Calculated properties

a bilayer of SnSSe (S-Sn-Se from the bottom) on SnSSe (Se-Sn-S from the bottom) with its upper layer shifted 5/6 of the cell's long diagonal from AcB BaC stacking (sites lettered from the bottom, anions in capitals, AcB CbA is at 1/3) was studied in r²SCAN+rVV10 (remark: not checked against measurements), where its E − E(AcB CbA) equals 43.00 meV per unit cell and its distance from the top atomic plane of the lower layer to the bottom atomic plane of the upper layer equals 3.465 Å.